First-principles data

PBEsol on rescaled r2SCAN geometries gives a free-standing 1.18 nm thick (111) film of Mo (Im-3m) (13 atomic layers, 300 K, current along [10-1]) (remark: not checked against measurements) a conductance per unit width in the ballistic limit of 7.71 G₀/nm, a Sharvin conductance per unit cross section G_Sh/A of 0.509 ×10¹⁵ S/m², a ballistic conductance per unit area relative to bulk of 0.412 and a bulk-normalized conductivity (CRTA, same τ as bulk) of 0.146.